crystal  space group  case  method  result
Cs2NaF3  P-3m1  -  DFT-PBEsol  volume 21 Å^3/atom
MoSe2 (molybdenum selenide)  -  2D sheet, -1% equibiaxial in-plane strain  revPBE  calculated band-gap energy 1.5 eV